Computed values

At the r2SCAN ΔSCF on r2SCAN+rVV10 geometries level, a C atom (in a molecule with no bond to the surface; bonded to H, N and C; one of 2 alike) of intact adsorbed pyridine on OH-terminated α-cristobalite SiO₂(101) bearing 4.9 single Si–OH groups per square nanometer (coverage 0.61 per nm²) (remark: not checked against measurements) shows a core-level C 1s binding-energy shift (relative to C bonded to H, N and C in gaseous pyridine) of 0.11 eV, an initial-state part of the C 1s shift (relative to C bonded to H, N and C in gaseous pyridine) of 0.85 eV and a final-state (screening) part of the C 1s shift (relative to C bonded to H, N and C in gaseous pyridine) of -0.74 eV.